{"compound": "MFM capacitor at V = 0 (film: Pca21 Hf0.5Zr0.5O2 (111), both electrodes: Ru (0001))", "system": "6 cation planes thick, ordered alloy, hcp Ru strained to fit the film, abrupt single-domain model, polarization counted from cubic fluorite, polarized from bottom to top, with one added H atom just above cation plane 5 from the bottom (by its place in the cubic fluorite), one per 45 Å², neutral cell", "method": "PBEsol on r2SCAN+rVV10 geometries", "remark": "not checked against measurements", "formation energy of the added H (relative to H2 at 0 K, uncorrected) [eV]": 0.36}